Computed values

r²SCAN+rVV10 on rev-vdW-DF2 geometries predicts that an ordered monolayer of the phosphonic acid C6H7O3P (R-PO(OH)2 → RPO3H* + H*, R = phenyl, H* on a surface anion) on clean rutile GeO2 (110) surface (remark: not checked against measurements; sensitive to the slab's thickness; a small difference, which magnifies errors; at one density or more, not every molecule is bonded to the surface; at one density or more, protons moved, so the layer isn't quite the equation's product; at one density or more, a proton has passed between the heads, so the equation gives their average form) has a differential reaction energy per molecule from 3.74 to 4.20 molecules/nm² (negative = favorable) of -0.8 eV.